According to ωB97X-D3(BJ), the product complex of the gas-phase ligand exchange Ti(CH3CH(CH3)O)4 + AlH3 → TiH(CH3CH(CH3)O)3 + AlH2(CH3CH(CH3)O) (singlet) has a Al-O distance (bond that the reaction forms) of 1.81 Å and a Al-O Mayer bond order (bond that the reaction forms) of 0.68.

At the B3LYP-D4/C-PCM level, the first intermediate in the aqueous cleavage of the Al-O bond of AlF2(H2O)-OAl(OH)2(H2O) (a cluster model of Al2O3) by H2O2 (keeping its O-O bond) (3 further explicit waters, etchant at 1 mol/L, a path on which the metal first binds the new group; at this point: with the bond whole and a new group other than water on the metal) shows a Al-O distance (bond to the leaving group) of 1.910 Å.

At the B3LYP-D4/C-PCM level, the second intermediate in the aqueous cleavage of the Al-O bond of Al(OH)2(H2O)-OSi(OH)3 (a cluster model of a silicate of Al) by oxalic acid (3 further explicit waters, etchant at 1 mol/L, a path on which the metal first binds the new group; at this point: with the bond whole and a new group other than water on the metal) shows a Al-O distance (bond to the leaving group) of 1.791 Å.

At the ωB97X-D3(BJ) level, the gas-phase reaction Al(CH3)3 + SiH3OH → Al(OSiH3)(CH3)2 + CH4 (second reactant: a molecular model of a lone silanol, in its smallest model; surface modeled: silica) shows a Al-O distance (new bond in the first product) of 1.70 Å, a Al-O Mayer bond order (new bond in the first product) of 1.10, a Hirshfeld charge on the Al in the first product of 0.65 e, a H-C distance (new bond in the second product) of 1.10 Å and a H-C Mayer bond order (new bond in the second product) of 1.00.

At the ωB97X-D3(BJ) level, an intermediate of the gas-phase ligand exchange Cu(P(CH3)3)(acac) + AlH3 → CuH(P(CH3)3) + AlH2(acac) (singlet, with both the old and the new bonds; acac: acetylacetonate) shows a Al-O distance (bond that the reaction forms) of 1.84 Å and a Al-O Mayer bond order (bond that the reaction forms) of 0.66.

At the ωB97X-D3(BJ) level, the product complex of the gas-phase ligand exchange Ir(acac)(CO)2 + AlH(CH3)2 → IrH(CO)2 + Al(acac)(CH3)2 (singlet; acac: acetylacetonate) shows a Al-O distance (bond that the reaction forms) of 1.87 Å and a Al-O Mayer bond order (bond that the reaction forms) of 1.27.

At the ωB97X-D3(BJ) level, gaseous Al(dmae) (name: (2-dimethylaminoethoxo)aluminium) shows a Al-O distance of 1.758 Å, a Al-N distance of 2.286 Å and a N-Al-O angle of 81 degrees.

At the B3LYP-D4/C-PCM level, the second transition state (TS2) on the pathway in which HF2⁻ attacks Al(OH)F(H2O)-OAl(OH)2(H2O) (a cluster representing Al2O3) in water and breaks its Al–O bond (3 further explicit waters, etchant at 1 mol/L, a path on which the metal first binds the new group; at this point: Al-F forms) shows a Al-O distance (bond to the leaving group) of 1.865 Å, a magnitude of the imaginary frequency of 132 cm-1, a Al-F distance (forming bond) of 2.592 Å and an angle between the forming bond and the bond to the leaving group of 66 degrees.

According to B3LYP-D4/C-PCM, the third transition state in the aqueous cleavage of the Al-O bond of Al(OH)2(H2O)-OSi(OH)3 (a cluster model of a silicate of Al) by HF with H3O⁺ (3 further explicit waters, etchant at 1 mol/L, its parts already together, a path on which the metal first binds the new group; at this point: Al-O breaks) has a Al-O distance (bond to the leaving group) of 2.688 Å and a magnitude of the imaginary frequency of 62 cm-1.

According to ωB97X-D3(BJ), the gas-phase reaction Al(CH3CH(CH3)O)(CH3)2 + SiH3OH → Al(OSiH3)(CH3)2 + CH3CH(CH3)OH (second reactant: a molecular model of a lone silanol, in its smallest model; surface modeled: silica) has a Al-O distance (reacting bond in the first reactant) of 1.70 Å, a Al-O Mayer bond order (reacting bond in the first reactant) of 1.14, a Hirshfeld charge on the Al in the first reactant of 0.61 e, a H-O distance (reacting bond in the second reactant) of 0.96 Å and a H-O Mayer bond order (reacting bond in the second reactant) of 0.94.

According to ωB97X-D3(BJ), the gas-phase silylation Al(CH3CH(CH3)O)(CH3)2 + Si2H6 → Al(SiH3)(CH3)2 + SiH3OCH(CH3)2 has a Al-O distance (reacting bond in the first reactant) of 1.70 Å, a Al-O Mayer bond order (reacting bond in the first reactant) of 1.14, a Hirshfeld charge on the Al in the first reactant of 0.61 e, a Si-Si distance (reacting bond in the second reactant) of 2.33 Å, a Si-Si Mayer bond order (reacting bond in the second reactant) of 0.95 and a Hirshfeld charge on the Si at the reaction site in the second reactant of 0.2 e.

At the ωB97X-D3(BJ) level, the exit-channel complex of the gas-phase Nb(CH3O)5 + AlH3 → NbH(CH3O)4 + AlH2(CH3O) ligand exchange (singlet) shows a Al-O distance (bond that the reaction forms) of 1.83 Å and a Al-O Mayer bond order (bond that the reaction forms) of 0.67.

At the B3LYP-D4/C-PCM level, the third intermediate in the aqueous cleavage of the Al-O bond of Al(OH)2(H2O)-OSi(OH)3 (a cluster model of a silicate of Al) by oxalic acid (3 further explicit waters, etchant at 1 mol/L, a path on which the metal first binds the new group; at this point: with the bond whole and a new group other than water on the metal) shows a Al-O distance (bond to the leaving group) of 1.982 Å.

At the ωB97X-D3(BJ) level, the gas-phase proton-transfer reaction AlH(CH3)2 + H2O2 → Al(CH3)2(OOH) + H2 shows a Al-O distance (new bond in the first product) of 1.80 Å, a Al-O Mayer bond order (new bond in the first product) of 1.28, a Hirshfeld charge on the Al in the first product of 0.55 e, a H-H distance (new bond in the second product) of 0.76 Å and a H-H Mayer bond order (new bond in the second product) of 1.00.

According to ωB97X-D3(BJ), the exit-channel complex of the gas-phase Si(OCH3)4 + Al(CH3)3 → Si(CH3)(OCH3)3 + Al(CH3O)(CH3)2 ligand exchange (singlet) has a Al-O distance (bond that the reaction forms) of 1.75 Å and a Al-O Mayer bond order (bond that the reaction forms) of 0.89.

At the ωB97X-D3(BJ) level, an intermediate of the gas-phase ligand exchange Ir(acac)(cod) + AlH3 → IrH(cod) + AlH2(acac) (singlet, with both the old and the new bonds; acac: acetylacetonate, cod: 1,5-cyclooctadiene) shows a Al-O distance (bond that the reaction forms) of 1.76 Å and a Al-O Mayer bond order (bond that the reaction forms) of 0.88.